Computed values

La on Ta's site in a stack of amorphous SiO₂ between TaN(001) electrodes with 4.0 more O per nm², outermost electrode layer at interface 1, site coordinated by 5 N + 1 O, 8.0×10¹³ cm⁻² by LAK (remark: one site in one model; includes another atom's leaving its site; only its sign was checked against measurements) -> electron Schottky barrier shift (positive if the effective work function rises) -0.06 eV
TaBr₅ on Al-terminated Al₃Ta(110) with 3.6 preadsorbed CH₃CH(CH₂)CH₃ per nm², slab cell with a surface area of 1.4 nm² by optB88-vdW//rev-vdW-DF2 (remark: the same calculation in rev-vdW-DF2 missed its lab check on clean surfaces) -> adsorption energy (negative values indicate binding) -0.72 eV
MoBr4 adsorbed on Si-terminated tetragonal MoSi2(112) precovered with 8.1 Cl per nm², 1.24 nm² cell by RPBE//rev-vdW-DF2 (remark: the layer has a lower arrangement that the search missed; may include a further rebuilding of the surface; a rough estimate, and no saddle) -> energy barrier for the molecule to penetrate the adlayer, relative to the gas phase 2.71 eV
Langmuir–Hinshelwood step Si₂H₆* + F* → SiH₃SiH₂* + HF* on the (321) surface of Mo precovered with 10.8 F per nm², slab cell with a surface area of 1.11 nm² by optB88-vdW//rev-vdW-DF2 (remark: the same calculation in rev-vdW-DF2 missed its lab check on clean surfaces' barriers; an adsorbate has partly split; an adsorbed state may be short-lived; it may split as it lands; the barrier may be far too high, as the path may not begin at the reactant's lowest pose) -> activation energy relative to the separately adsorbed reactants 2.02 eV
(101)-oriented alpha-cristobalite SiO₂ with a silanol number of 4.9 OH/nm2 (all single silanols), reaction O-Si(SiCl3)Cl2* + H2O2 → O-Si(SiCl3)Cl(OOH)* + HCl (co-reactant's ligand exchange; following O-H* + Si2Cl6 → O-Si(SiCl3)Cl2* + HCl; the grafted Si is bonded to one O of the surface; SiCl3 = trichlorosilyl), A_cell = 1.63 nm² by transition-state theory on RPBE//r²SCAN+rVV10 (remark: r2SCAN+rVV10 missed its lab check on barriers) -> log10 reaction rate (s⁻¹ per free site, from the gas, 1 Torr, 100 °C) -11.5, log10 reaction rate (s⁻¹ per free site, from the gas, 1 Torr, 200 °C) -8.9, log10 reaction rate (s⁻¹ per free site, from the gas, 1 Torr, 300 °C) -7.3, log10 reaction rate (s⁻¹ per free site, from the gas, 1 Torr, 400 °C) -6.1
AlN, magnesium substituting for aluminum next to carbon substituting for nitrogen, charge +1, spin 1/2, about C1 symmetry, nucleus: Mg with 3 N at 1.99 to 2.05 Å and 1 C at 2.37 Å, part of the defect, 2.37 Å from the atom with the most spin by HSE (remark: this charge is never the stable one) -> ²⁵Mg NQCC 16.1 MHz, quadrupole asymmetry parameter 0.36, local spin population from Voronoi analysis 0.042 electrons, PAW-sphere s spin population of the atom 0.002 electrons, integrated p spin density inside the atomic PAW sphere 0.007 electrons, integrated d spin density inside the atomic PAW sphere 0.003 electrons
β-Si₃N₄(101̄0) with a mixed termination of 4.5 NH₂ nm⁻² and 4.5 NH nm⁻², etch step (*N)3Si(NH2) + HCl(g) → (*N)2SiCl(NH2) + *NH (HCl breaking the Si-N back bond), A_cell = 1.32 nm² by transition-state theory on HSE06-D3(BJ)//r²SCAN+rVV10 (remark: r2SCAN+rVV10 missed its lab check on barriers; a higher saddle may lie on the way; the saddle covers only a later part of the step) -> log10 reaction rate (s⁻¹ per free site, from gas, 1 Torr, 600 °C) -3.0
zinc-blende GaP in F-43m, Ti on Ga's site, charge +1, atom: P with 1 Ti at 2.39 Å and 3 Ga at 2.39 Å, 2.4 Å from the defect by PBEsol ΔSCF on r²SCAN geometries (remark: such values missed their lab check, which had only other elements; one k-point can split like atoms by about 0.3 eV) -> P 2p core-level shift (CLS) referenced to the ideal bulk crystal 0.14 eV
aqueous-phase reaction of OH⁻/N(CH₃)₄⁺ with the low-k OSG model cluster Si(OSiH₃)(OH)₂–CH₃ that breaks the Si–C bond, associative route in 1 M pre-associated etchant with 3 extra explicit solvent waters by B3LYP-D4/C-PCM (remark: this method missed its lab check; B3LYP-D4 and ωB97M-V disagree, so the saddle may be misplaced) -> Gibbs free energy rise ΔG (25 °C, between the two barrier-defining points of ωB97M-V) 162.1 kJ/mol
an O vacancy near the interface of amorphous Y2O3 on amorphous SiO2, 1.3 Å into the amorphous Y2O3 from interface 1, total charge 0, reaction: among the atoms of the O vacancy + H2, a step that breaks Y-O, Y-H, Y-O and Y-H and forms Y-H, Y-O, Y-H and Y-H by r²SCAN + harmonic transition-state theory (remark: one path at one site in one model; a more direct path may be much lower; an end point may not be fully relaxed; more than one step, with one saddle converged; the path dips below its end; only H's modes are counted, with one too many at the saddle; no tunnelling; not checked against measurements) -> hydrogen-to-deuterium isotope effect on the backward reaction rate at 125 °C 1.3, hydrogen-to-deuterium isotope effect on the backward reaction rate at 400 °C 1.1
amorphous Ga-Zn oxide (Ga:Zn = 2:1), O atom (bonded to 3 Ga and 1 Zn at 1.86 to 2.13 Å), defect-free, quenched sample 6 by r²SCAN with semicore states (remark: such values missed their lab check; a learned potential made the glass) -> oxygen-17 quadrupolar coupling C_Q 3.99 MHz
α-Al2O3 in R-3c, Mg on Al's site next to N on O's site, charge +1, C1 symmetry, local vibrational mode: the only one, mainly a stretch of O-N by r²SCAN (remark: may lie within the host's longitudinal optical band) -> fractional contribution of the defect's nitrogen atom to the kinetic energy of the mode 0.48, fraction of the mode's kinetic energy on one O atom 1.45 Å from the defect N atom 0.29, fraction of the mode's kinetic energy on one Al atom 1.92 Å from the defect N atom 0.04, fractional contribution of the defect's magnesium atom to the kinetic energy of the mode 0.03, tilt of the defect N atom's oscillation direction away from the c-axis 27 °
monolayer of MoS2, then modified (S replaced by Cl: 8.6 per nm²), recoil ejection of MoCl from the surface, kick along the outward normal to the group MoCl as a whole with ligands that it shared with its neighbours, which has 3 Mo-S, 2 Mo-Cl and 2 Cl-Mo bonds to the surface and whose Mo lies 1.97 Å below the highest atom, 1.40 nm² cell at 0 K, one trajectory after a recoil of 12.84 eV, the departing fragment being the kicked atoms with any ligands that hung on them, less any that have broken away by r²SCAN molecular dynamics -> rise of the departing fragment at 147.56 fs 3.56 angstrom, rise of the departing fragment at 177.28 fs 4.01 angstrom, rise of the departing fragment at 219.75 fs 4.51 angstrom, rise of the departing fragment at 270.71 fs 5.04 angstrom, rise of the departing fragment at 314.7 fs 5.52 angstrom, rise of the departing fragment at 369.91 fs 6.03 angstrom
the reaction Ir(CH2CHCH2)(CO)3* → Ir(CO)3* + CH2CHCH2* on Ir(111) precovered with 3.1 CH2CHCH2 per nm², 1.61 nm² cell by RPBE//rev-vdW-DF2 (remark: the barrier may be far too high, as the path may not begin at the reactant's lowest pose) -> energy of the activated complex relative to the reactant in the gas phase 1.02 eV
4H-SiC in P6₃mc, No. 186, scandium substituting for silicon next to boron substituting for silicon, most stable geometry for each charge state by HSE (remark: not checked against measurements) -> lowest principal value of the force dipole tensor at defect charge q = 0 (positive when it dilates the crystal) -13.5 eV, middle principal value of the elastic dipole tensor Pij at q = 0 (positive = expands the crystal) 0.7 eV, highest principal component of the elastic dipole tensor, P_max (charge state 0, positive for expansion of the host) 11.1 eV
Ga₂O₃ in the amorphous state, Ga atom (bonded to 4 O at 1.83 to 1.93 Å), undefected host, quenched structure no. 6 by r²SCAN with semicore states (remark: such values missed their lab check; a learned potential made the glass) -> ⁷¹Ga quadrupole coupling constant (C_Q) 17.8 MHz